ωB97X-D3(BJ) gives gaseous Zr(NMe2)3(O2CH) (name: tris(dimethylamido)(formato)zirconium) a min. Zr-N distance (centre to ligand) of 2.015 angstrom, a longest center-to-ligand Zr–N distance of 2.034 angstrom, a min. Zr-O distance (centre to ligand) of 2.279 angstrom, a longest center-to-ligand Zr–O distance of 2.344 angstrom, a smallest angle subtended at zirconium by two bonded nitrogen atoms of 102 degrees and a largest N–Zr–N bond angle of 110 degrees.